formula, symmetry, system, functional, remark, maximum zone-center phonon frequency (no LO-TO splitting) [cm-1]
LaH2I, "R-3m, rhombohedral", -, r2SCAN+D3(BJ), without LO-TO splitting, 1048
KTlSr2Br6, "R3, rhombohedral", -, HSE06 hybrid DFT, without LO-TO splitting, 140
ordered Sn0.5Ge0.5O2, "Pmmm, orthorhombic", "uniaxially strained by +4.5% along [100], zero transverse strain", r2SCAN meta-GGA, without LO-TO splitting, 814
CuAgCdSnS2Te2, "C2, monoclinic", -, r2SCAN meta-GGA, without LO-TO splitting, 293
Cd3SnS4, P4/mmm, -, PET-OMAD-S (machine-learned potential), without LO-TO splitting, 254
ordered Hf0.5Zr0.5VSi, "I4mm, tetragonal", with the lattice vectors of HfZrNb2Si2, DFT (PBEsol), without LO-TO splitting, 327
Rh3Co, "Pm-3m, cubic", -, r2SCAN meta-GGA, without LO-TO splitting, 217
TaW5, "Cmmm, orthorhombic", uniaxial strain ε = -1.2% along [001], r2SCAN meta-GGA, without LO-TO splitting, 225
ordered Hg0.5Cd0.5S, "Cm, monoclinic", -, r2SCAN meta-GGA, without LO-TO splitting, 292
RbCl2F, "P4/mmm, tetragonal", "uniaxially strained by +1% along [100], zero transverse strain", DFT-LDA, without LO-TO splitting, 451
N2Te3O, Cc, -, r2SCAN+D3(BJ), without LO-TO splitting, 768
MgMnCo2, P4/mmm, -1.5% biaxial strain in the (001) plane, DFT (PBEsol), without LO-TO splitting, 306
alpha-BaHfP2O8, -, uniaxial strain ε = +0.75% along [001], DFT (PBEsol), without LO-TO splitting, 1171
NbPtAl, "F-43m, cubic", -, PET-MAD-S 1.6 (machine-learned potential), without LO-TO splitting, 291
LaCuSe2, "R-3m, rhombohedral", -, optPBE-vdW, without LO-TO splitting, 298
Ga3AlBP5, R3m, -0.75% uniaxial strain along [11-20], HSE06 hybrid DFT, without LO-TO splitting, 727